Simulation summary

When C2F (dicarbon monofluoride) [P-3m1] is calculated with r²SCAN+rVV10, the calculated minimum direct band gap is 4.32 eV. We ran DFT-r2SCAN on FeMnS2 [I-42d] and found that its E_f is -0.81 eV atom⁻¹. When AlCd2LiS4 [I-42m] is calculated with HSEsol, the net spin moment is 0.00 Bohr magnetons per atom. We ran r²SCAN+rVV10 on ReCs2Se4 [Pnma] and found that its compression modulus is 16 GPa. When CrMnBeO4 [Pnma] is calculated with DFT-r2SCAN, the theoretical density is 4.65 g/cm3, the energy relative to the most stable decomposition products is 44 meV atom⁻¹ and the energy of cohesion is 5.55 eV atom⁻¹. When NiCsSb [Pnma] is calculated with DFT-r2SCAN, the maximum magnetic moment on an individual atom is 0.44 μB, the net magnetization is 0.00 T, the absolute DOS spin polarization at EF is 0.0 % and the E(lowest non-FM order) − E(FM) is -2 meV per magnetic atom. When PbSnS2 [Pmc21] is calculated with HSEsol, the volume per atom is 24.5 Å3/atom. We ran r²SCAN+rVV10 on NaFeAs (sodium iron arsenide) [P4/nmm] and found that its net spin moment is 0.00 Bohr magnetons per atom. When RhFeCrGe [I-4m2] is calculated with DFT-r2SCAN, the volume per atom is 13.3 Å3/atom. When UHf2N2 [R-3m] (no spin) is calculated with DFT-r2SCAN, the E_f is -1.37 eV atom⁻¹. We ran DFT-r2SCAN on Zn2PtZr [Fm-3m] and found that its E_f is -0.59 eV atom⁻¹. When CdCl2-type cobaltous chloride is calculated with r²SCAN+rVV10, the maximum magnetic moment on an individual atom is 2.60 μB, the net magnetization is 0.00 T and the E(lowest non-FM order) − E(FM) is -1 meV per magnetic atom. In experiments on it, the ordered moment is 3.1 μB (rhombohedral, for Co, neutron diffraction). When ScNiGa [Imm2] (no spin) is calculated with DFT-PBE, the compression modulus is 106 GPa. We ran DFT-PBE on Th2AsI2 [R-3m] and found that its monolayer ionization potential is 3.55 eV, its vacuum-level shift from one side of a freestanding layer to the other is 0.00 eV, its calculated bulk-to-monolayer band-gap widening is 0.00 eV, its total magnetic moment per area of an isolated single layer is 0 μB per nm² and its energy per unit area required to peel a layer from the bulk is 0.50 meV Å⁻². We ran DFT-r2SCAN on MnCrBaAs2 [Cccm] and found that its E_f is -0.85 eV atom⁻¹. When ZnSe2·5H2O [P21] is calculated with r²SCAN+rVV10, the net spin moment is 0.00 Bohr magnetons per atom. When SmHS [P-6m2] is calculated with DFT-r2SCAN, the E_f is -1.78 eV atom⁻¹. When cubic caesium lead bromide is calculated with HSEsol, the net spin moment is 0.00 Bohr magnetons per atom. When Rh3LaSi2 [Imma] is calculated with DFT-r2SCAN, the theoretical density is 8.49 g/cm3, the energy relative to the most stable decomposition products is -56 meV atom⁻¹, the energy of cohesion is 6.05 eV atom⁻¹ and the electronic DOS g(EF) is 0.16 per eV per atom. When HgBiF5 [P3m1] is calculated with DFT-HSE06, the calculated minimum direct band gap is 3.52 eV and the theoretical density is 8.03 g/cm3. When RbGeIO6 [P312] is calculated with DFT-HSE06, the volume per atom is 15.7 Å3/atom. We ran r²SCAN+rVV10 on K2PdBr2F2 [Pmm2] and found that its theoretical density is 3.77 g/cm3, its energy relative to the most stable decomposition products is 36 meV atom⁻¹ and its energy of cohesion is 3.41 eV atom⁻¹. When RuTiLiSb [F-43m] is calculated with DFT-HSE06, the calculated band gap is 1.63 eV. We ran DFT-r2SCAN on BeIr4Fe3 [P-3m1] (remark: the magnetic order is undecided) and found that its maximum magnetic moment on an individual atom is 3.34 μB, its net magnetization is 0.00 T, its absolute DOS spin polarization at EF is 0.0 % and its E(lowest non-FM order) − E(FM) is -125 meV per magnetic atom.